Computed values

r2SCAN+rVV10 gives Cs2BeP2Se6 (space group C2/c) a 5p orbital population per Cs atom (occupied states) of 6.0, a Cs 5p-band center vs. VBM (occupied states) of -7.86 eV, a 3p orbital population per P atom (occupied states) of 3.0, a 4p orbital population per Se atom (occupied states) of 4.5 and a Se 4p-band center vs. VBM (occupied states) of -2.02 eV.